DFT results

clean α-Al2O3(0001), Cl atom (bonded to 3 F) of intact adsorbed ClF3, coverage 0.73 × 10¹⁴ cm⁻²
functional: r²SCAN+rVV10
remark: at best metastable, as a reacted form is lower
shortest Cl–F bond length: 1.59 angstrom
longest Cl–F bond: 1.94 angstrom
height along the surface normal, measured from the adsorbate-free slab's topmost heavy atom: 2.5 angstrom